The (100) surface of In2AlP2Sb [Imm2] (6.3 Å film) was studied in PBEsol+D3(BJ), where its E_vac − E_CBM equals 4.70 eV.